Simulation summary

r²SCAN on PBEsol geometries run on Ru24Ta36N40 in amorphous form, generated by melt quenching (remark: not fully relaxed; a learned potential made the glass) finished: rough share of the projected density of states at the Fermi level (on Ru) = 52 %, rough share of the projected density of states at the Fermi level (on Ta) = 40 %, rough share of the projected density of states at the Fermi level (on N) = 7 %
r²SCAN on PBEsol geometries run on amorphous Ru30Al45C25, melt-quenched (remark: some light atoms bonded to each other; not fully relaxed; a learned potential made the glass) finished: rough share of the projected density of states at the Fermi level (on Ru) = 83 %, rough share of the projected density of states at the Fermi level (on Al) = 8 %, rough share of the projected density of states at the Fermi level (on C) = 10 %
r²SCAN on PBEsol geometries run on cubic Ir in Fm-3m, No. 225, random substitution of iridium by hafnium, defect-to-lattice-site ratio 12.0:100 finished: rough share of the projected density of states at the Fermi level (on Ir) = 96 %, rough share of the projected density of states at the Fermi level (on Hf) = 4 %
r²SCAN on PBEsol geometries run on Ru35W65 in amorphous form, generated by melt quenching (remark: one sample is partly crystalline; a learned potential made the glass) finished: rough share of the projected density of states at the Fermi level (on Ru) = 40 %, rough share of the projected density of states at the Fermi level (on W) = 60 %